DFT results

According to PBEsol, Pt<sub>6</sub>NaGe<sub>4</sub> (space group P-6m2, no. 187) has a top edge of the filled d states of -1.82 eV. At the r²SCAN level, CuPt<sub>2</sub>Zr (space group P4/mmm, no. 123) shows a top edge of the filled d states of -0.68 eV.